{"formula": "trigonal ScSnIO6", "sg": "P312, No. 149", "xc": "PBEsol", "remark": "doubtful: two programs disagree under PBEsol", "refractive index at a wavelength of 589 nm": 3.260, "imaginary refractive index (589 nm)": 0.462, "refractive index at a wavelength of 193 nm": 1.680, "imaginary refractive index (193 nm)": 1.889}
{"formula": "orthorhombic Mo2PtCo5", "sg": "Amm2, No. 38", "xc": "r2SCAN", "remark": "doubtful: two programs disagree under PBEsol", "refractive index at a wavelength of 589 nm": 5.430, "imaginary refractive index (589 nm)": 5.220, "imaginary refractive index (193 nm)": 2.278}
{"formula": "tetragonal Pb3HgTe4", "sg": "P4/mmm, No. 123", "case": "under 6 GPa", "xc": "rMS-RPBEl", "remark": "doubtful", "refractive index at a wavelength of 589 nm": 4.029}
{"formula": "cubic NiPt3Si8", "sg": "Pm-3m, No. 221", "xc": "r2SCAN", "remark": "doubtful", "refractive index at a wavelength of 589 nm": 3.525, "imaginary refractive index (589 nm)": 1.540}
{"formula": "orthorhombic Sb2Te2Se", "sg": "Immm, No. 71", "xc": "WC", "remark": "doubtful", "refractive index at a wavelength of 589 nm": 3.656}
{"formula": "rhombohedral RbBrI6", "sg": "R-3m, No. 166", "xc": "DD-RSH-CAM", "remark": "doubtful", "refractive index at a wavelength of 589 nm": 2.690, "imaginary refractive index (589 nm)": 0.000}
{"formula": "tetragonal Ti2Pt2In", "sg": "P4/mbm, No. 127", "xc": "PBEsol", "remark": "doubtful", "refractive index at a wavelength of 589 nm": 3.185}
{"formula": "AlB2-type TiB2", "xc": "PBEsol", "remark": "doubtful", "refractive index at a wavelength of 589 nm": 3.351}
{"formula": "Zr2MoGe2Si4", "sg": "C2", "case": "at 6 GPa", "xc": "r2SCAN", "remark": "doubtful: two programs disagree under PBEsol", "refractive index at a wavelength of 589 nm": 4.321}
{"formula": "Cu10AlCo", "sg": "P-62m", "xc": "PBEsol", "remark": "doubtful", "refractive index at a wavelength of 589 nm": 1.790}
{"formula": "monoclinic InB3NP3", "sg": "Pm, No. 6", "case": "under 6 GPa", "xc": "PBEsol", "remark": "doubtful", "refractive index at a wavelength of 589 nm": 3.436, "imaginary refractive index (589 nm)": 1.792}
{"formula": "ferberite (FeWO4)", "case": "+2.25% (001) biaxial strain", "xc": "r2SCAN", "refractive index at a wavelength of 589 nm": 2.212, "refractive index at a wavelength of 193 nm": 1.782, "measured": "unstrained FeWO4 (ferberite, P2/c): refractive index = 2.25 (at 589 nm, single value listed)"}